N_O near the a-HfO2/a-InGaZn4O7 interface, 4.0 Å into the amorphous InGaZn4O7 from interface 2, at a site bonded to 1 Ga + 2 Zn; TASK (remark: one site in one model; a metastable level in HSE06; the glass itself may hold the carrier; not converged with the cell's size; the same calculation in HSE06 missed its lab check); Fermi level above the amorphous InGaZn4O7 VBM at which charge states +3 and +2 have equal formation energy 0.67 eV